{"compound": "O interstitial solute at the 22° (10 -9 -1 7)/(5 -11 6 7) asymmetric GB in hcp-Ru", "system": "site ranked 26 of 136 by stability with a machine-learned interatomic potential (1 = most stable), 0.84 solute atoms/nm²", "method": "r²SCAN", "remark": "not checked against measurements; the solute changed the boundary's structure", "segregation energy relative to the most stable bulk Ru site (negative = bound) [eV]": -2.01}